Calculations on an O atom (bonded to 1 In, 1 Ga and 1 Zn; to 2 In, 1 Ga and 1 Zn without the defect; 2.94 Å from the defect) at an O vacancy holding one H (charge +1; as H on metal; the missing O was bonded to 1 In and 2 Ga; nearest metals Ga at 1.7 Å, In at 2.2 Å, Ga at 2.5 Å, Zn at 3.0 Å and Ga at 3.5 Å) in low-density a-InGaZnO4 (ρ = 5.53 g/cm³) with LAK on r2SCAN geometries (remark: such values missed their lab check; a learned potential made the glass) yield a C_Q (e²qQ/h) of ¹⁷O of 3.56 MHz.